Calculated properties

According to r2SCAN+rVV10, the reaction Si-N + H2 → Si-H + H-N of one molecule with one Si-N bond in hydrogenated amorphous silicon carbonitride (SiCN:H) with 39% H (modelled as Si36N22C28H54) (at one 1.77 Å bond picked for a low product, with the attacked Si bonded to 1 H, 1 N and 2 C, and the leaving N to 1 H and 2 Si at angles of 114° and 121° to the bond, with the molecule beside it, before it reacts) (remark: the glass is a bond-switching model) has an attacked-Si Bader charge of 2.84 e, a QTAIM charge of the leaving N atom of -1.95 e, a Bader charge of the molecule's attacking hydrogen of -0.02 e and a q$_{Bader}$(transferred H) of 0.01 e.